Simulation summary

tetragonal HfO$_2$ (100)/hexagonal CaIn$_2$P$_2$ (0001) heterostructure, fit 2 by r²SCAN+rVV10 with HSE06 band edges -> valence offset (film less substrate) -4.37 eV, conduction offset (film less substrate) 0.791 eV
trigonal ThCu$_2$P$_2$ (0001)/tetragonal Ag$_2$BaGeS$_4$ (100) heterostructure by r²SCAN+rVV10 with HSE06 band edges -> valence offset (film less substrate) 0.870 eV, conduction offset (film less substrate) -0.407 eV
tetragonal Ca$_4$As$_2$O (001)/cubic Si (110) heterostructure, fit 2 by r²SCAN+rVV10 with HSE06 band edges -> valence offset (film less substrate) -0.941 eV, conduction offset (film less substrate) -0.198 eV
cubic CdTe (100)/monoclinic CuNbO$_3$ (110) heterostructure by r²SCAN+rVV10 with HSE06 band edges -> valence offset (film less substrate) 1.17 eV, conduction offset (film less substrate) 0.217 eV
cubic GaP (100)/cubic PbTiO$_3$ (100) heterostructure by r²SCAN+rVV10 with HSE06 band edges -> valence offset (film less substrate) 1.48 eV, conduction offset (film less substrate) 0.982 eV
Pnma Cs2S(100) on I-42d ZnSiAs2(100) by r²SCAN+rVV10 with HSE06 band edges -> valence offset (film less substrate) 0.820 eV, conduction offset (film less substrate) 2.34 eV
trigonal CaMg$_2$As$_2$ (0001)/cubic Cs$_2$ZrCl$_6$ (111) heterostructure by r²SCAN+rVV10 with HSE06 band edges -> valence offset (film less substrate) 4.52 eV, conduction offset (film less substrate) 1.44 eV
tetragonal RbAlF$_4$ (001)/hexagonal Li$_3$P (0001) heterostructure by r²SCAN+rVV10 with HSE06 band edges -> valence offset (film less substrate) -6.64 eV, conduction offset (film less substrate) 1.73 eV
tetragonal BaCu$_2$O$_2$ (001)/cubic ZnSe (100) heterostructure by r²SCAN+rVV10 with HSE06 band edges -> valence offset (film less substrate) -0.312 eV, conduction offset (film less substrate) -0.0696 eV
rhombohedral KYS$_2$ (10-14)/cubic LiF (100) heterostructure by r²SCAN+rVV10 with HSE06 band edges -> valence offset (film less substrate) 4.63 eV, conduction offset (film less substrate) -3.97 eV
Fm-3m ZrO2(110) on Pm-3m RbMnF3(110) by r²SCAN+rVV10 with HSE06 band edges -> valence offset (film less substrate) -0.232 eV, conduction offset (film less substrate) -0.723 eV
cubic CdTe (110)/cubic Na$_2$O (110) heterostructure, fit 2 by r²SCAN+rVV10 with HSE06 band edges -> valence offset (film less substrate) 0.999 eV, conduction offset (film less substrate) -1.30 eV
R-3m KLaO2(0001) on Fddd SrN6(001) by r²SCAN+rVV10 with HSE06 band edges -> valence offset (film less substrate) 3.72 eV, conduction offset (film less substrate) 3.93 eV
cubic HfPdSn (110)/rhombohedral KPrS$_2$ (10-14) heterostructure by r²SCAN+rVV10 with HSE06 band edges (remark: 4f levels left out) -> valence offset (film less substrate) 2.21 eV, conduction offset (film less substrate) -0.284 eV
cubic CaS (100)/cubic Ge (100) heterostructure, fit 2 by r²SCAN+rVV10 with HSE06 band edges -> valence offset (film less substrate) -2.31 eV, conduction offset (film less substrate) 0.411 eV
cubic Ge (110)/hexagonal AgCoO$_2$ (10-10) heterostructure by r²SCAN+rVV10 with HSE06 band edges -> valence offset (film less substrate) 1.76 eV, conduction offset (film less substrate) -0.363 eV